Calculations on SnBi2Se (space group P21/m) with r2SCAN+rVV10 yield a density of states at the Fermi level of 0.20 per eV per atom.

Calculations on Sc3Pd3Ge2Si (space group P-62m) with DFT-r2SCAN yield a density of states at the Fermi level of 0.57 per eV per atom.

Calculations on Fe3Pt (space group Fm-3m) with DFT-r2SCAN yield a density of states at the Fermi level of 0.58 per eV per atom.

Calculations on La2RhIr4B4 (space group Fmmm) with DFT-r2SCAN yield a density of states at the Fermi level of 0.28 per eV per atom.

Calculations on Ti2Mo (space group C2/m) with DFT-r2SCAN yield a density of states at the Fermi level of 1.25 per eV per atom.

With DFT-r2SCAN, we obtain for NbNi5Cu2 (space group I4/mmm) a density of states at the Fermi level of 0.43 per eV per atom.

Calculations on Sc4TiN4 (space group I4/m) with DFT-r2SCAN yield a density of states at the Fermi level of 0.34 per eV per atom.

With DFT-r2SCAN, we obtain for LaPdCu4 (space group F-43m) a density of states at the Fermi level of 0.64 per eV per atom.

Calculations on AgSb4Se7 (space group P-3m1) with r2SCAN+rVV10 yield a density of states at the Fermi level of 0.30 per eV per atom.

With DFT-r2SCAN, we obtain for ordered Hf0.5Zr0.5AsSe (space group Imm2) a density of states at the Fermi level of 0.14 per eV per atom.

Calculations on Mn2VGe (space group Fm-3m) with DFT-r2SCAN yield a density of states at the Fermi level of 0.25 per eV per atom.

Calculations on RuSb2O6 (space group P42/mnm) with DFT-r2SCAN yield a density of states at the Fermi level of 0.32 per eV per atom.

With DFT-r2SCAN, we obtain for MnRuSi2 (space group Pmma) a density of states at the Fermi level of 0.41 per eV per atom.

Calculations on Ba3CaTe2O9 (space group P-3m1) with DFT-r2SCAN yield a density of states at the Fermi level of 0.010 per eV per atom.

Calculations on Ni3In2Te2 (space group R-3m) with DFT-r2SCAN yield a density of states at the Fermi level of 0.49 per eV per atom.

With DFT-r2SCAN, we obtain for FeCo10B3 (space group Fm-3m) a density of states at the Fermi level of 0.95 per eV per atom.

Calculations on Zr4NbIn3 (space group I4/mcm) with DFT-r2SCAN yield a density of states at the Fermi level of 0.57 per eV per atom.

Calculations on CuNiMnTe3 (space group P21/m) with r2SCAN+rVV10 yield a density of states at the Fermi level of 0.44 per eV per atom.

Calculations on Heusler YPd2Pb with DFT-r2SCAN yield a density of states at the Fermi level of 0.46 per eV per atom.

With DFT-r2SCAN, we obtain for BaYB12 (space group Fm-3m) a density of states at the Fermi level of 0.069 per eV per atom.

Calculations on Rb2MnNp2Te6 (space group C2/m) with r2SCAN+rVV10 yield a density of states at the Fermi level of 0.61 per eV per atom.

Calculations on Hf4TiRh3 (space group Pmmm) with DFT-r2SCAN yield a density of states at the Fermi level of 0.66 per eV per atom.

Calculations on Sc9S2 (space group Cmc21) with DFT-r2SCAN yield a density of states at the Fermi level of 0.63 per eV per atom.

With DFT-r2SCAN, we obtain for Au2InSn3 (space group Ibam) a density of states at the Fermi level of 0.41 per eV per atom.